Simulation summary

At the r2SCAN+SOC level, a Nb-for-Ti substitution in TiW₇ in P-4m2 (1 of 4 replaced) shows a density of states N(E) averaged over approximately EF ± 0.4 eV of 0.571 states/eV per atom.
At the SCAN+rVV10 level, a Sb-for-Nb substitution in Li₂NbO₃ in C2/m (1 of 6 replaced) (remark: doubtful: it includes the strain energy of another functional's geometry) shows an energy of substitution of 5.05 eV.
At the HSE06 level, the (010) surface of Y3Sc7 in C2/m (4.7 Å film) (remark: doubtful: it includes the strain energy of another functional's geometry) shows a specific surface energy of 0.97 J/m^2.
At the r²SCAN level, In₃PAs₂ in I-4m2 shows an a of 4.274 angstrom, a c-axis length of 18.10 angstrom, a mass density of 5.277 g/cm³, a nearest-neighbor distance averaged over all atoms of 2.606 angstrom and a shortest interatomic contact of 2.578 angstrom.
According to PBEsol, a neutral Cu-on-Ga antisite in CuGaSi₂O₆ in R3 (supercell size: 40 atoms) has a net spin magnetisation per cell of 2 Bohr magnetons and a maximum local spin moment of 0.382 Bohr magnetons.
According to r2SCAN+rVV10, Co₆NiAgCu₄ in Cm has a magnetic moment per atom of 0.99 μB/atom.
According to vdW-DF2, La₄RuAu in C2/c has a density of states N(E) averaged over approximately EF ± 0.4 eV of 1.140 states/eV per atom.
According to r²SCAN, a neutral O vacancy defect (site 2 of 4) in HfVSi₂O₇ in C2 (33-atom supercell, referenced to the pure elements) has a formation energy of 6.10 eV.
According to vdW-DF-cx, a Sc-for-Ta substitution in TaO₂ in I4₁/a (1 of 8 replaced) (remark: doubtful: it includes the strain energy of another functional's geometry) has an energy of substitution of -2.95 eV.
According to PET-MAD-S 1.6 (machine-learned potential), a neutral Hf-on-Zr antisite (site 1 of 2) in HfZr₂MoC₄ in R3m (32-atom supercell, referenced to the pure elements) (remark: doubtful: the cells may differ in a second way, such as a distortion that only some of them made, so their differences needn't come from the stated change) has a formation energy of -0.25 eV.
At the HSEsol level, MgPd6Ag5 in C2/m shows a density of states N(E) averaged over approximately EF ± 0.4 eV of 0.276 states/eV per atom.
According to PBEsol, a Rb₂ZnGe(010) slab in Cmcm (15.7 Å thick layer) has a specific surface energy of 0.42 J/m^2.
At the PBEsol level, Po₂SO₃ in Pn-3m shows an electron band mass of 0.12 mₑ.
According to r²SCAN, a neutral Sb interstitial in USb in Fm-3m (supercell size: 32 atoms) has a density of states N(E) averaged over approximately EF ± 0.4 eV of 1.260 states/eV per atom, a spin polarization P close to the Fermi level of 75.83 %, a net spin magnetisation per cell of 43.47 Bohr magnetons and a maximum local spin moment of 2.584 Bohr magnetons.
According to r²SCAN, a Ca₄In₂O(001) slab in I4₁/amd (13.7 Å thick layer) has a density of states N(E) averaged over approximately EF ± 0.2 eV of 0.682 states/eV per atom.
According to SCAN+rVV10, Sc₄BiTe₂Se in P2/m has a density of states N(E) averaged over approximately EF ± 0.4 eV of 0.563 states/eV per atom.
According to r2SCAN+SOC, a Ti-for-vanadium substitution in NbVAl₆ in P4/mmm (1 of 4 replaced) has a density of states N(E) averaged over approximately EF ± 0.4 eV of 0.235 states/eV per atom.
According to HSE06, Ti₁₂SnPb₃ in Imm2 (remark: doubtful: it includes the strain energy of another functional's geometry) has an energy of mixing ΔE_mix (reference states: Ti₃Sn and Ti₃Pb, both in space group Cmcm) of 0.001 meV/atom.
At the PBEsol level, a Mn₂Ge(10-10) slab in P6₃/mmc (10.7 Å thick layer) shows a nearest-neighbor distance averaged over all atoms of 2.414 angstrom, a geometric slab thickness excluding atomic radii of 9.792 angstrom and a shortest interatomic contact of 2.342 angstrom.
According to PBEsol, a perovskite YGaO₃(100) slab (11.1 Å thick layer) has an electron affinity of 3.48 eV.
At the HSE06 level, the (110) surface of BaY4In5 in P4/mmm (10.7 Å film) (remark: doubtful: it includes the strain energy of another functional's geometry) shows a specific surface energy of 0.78 J/m^2.
At the r2SCAN+SOC level, the (100) surface of NaBaAgSnSe4 in I-4 (3.7 Å film) shows an ionization potential of 5.98 eV.
At the HSE03 level, a neutral Ag-on-Y antisite in YScAgCu in P4mm (supercell size: 32 atoms) shows a density of states N(E) averaged over approximately EF ± 0.4 eV of 0.626 states/eV per atom.
At the HSE06 level, a Ba-for-La substitution in LaIr in P6₃/mmc (1 of 16 replaced) shows a density of states N(E) averaged over approximately EF ± 0.4 eV of 0.300 states/eV per atom.